Computed values

## h-BN, pair made of a H interstitial defect and a B-on-N antisite defect, at the measured lattice, charge -1, Cs symmetry, atom: the defect's H, with 2 B as neighbours
r²SCAN results
B-H-B angle: 71 deg